Crystal; Symmetry; System; Theory; Remark; Result
Pd8SbTe2; C2/m; -; optPBE-vdW; doubtful: it includes the strain energy of another functional's geometry; formation energy -0.26 eV per atom
monoclinic HfO₂ (110) surface; -; 7.2 Å thick film; DFT-r2SCAN; -; surface energy 1.54 J/m²